First-principles data

- monoclinic Ga<sub>5</sub>AlN<sub>6</sub> in Cm, No. 8: vdW-DF-C09 calculated width of the largest electronic gap close to E<sub>F</sub> 2.123 eV, calculated E<sub>LUMO</sub> − E<sub>HOMO</sub> 2.123 eV
- Cr<sub>2</sub>F<sub>3</sub>Cl<sub>3</sub>, two-dimensional structure: HSE06 calculated width of the largest electronic gap close to E<sub>F</sub> 4.042 eV, calculated E<sub>LUMO</sub> − E<sub>HOMO</sub> 4.042 eV, maximum local spin moment 2.940 μB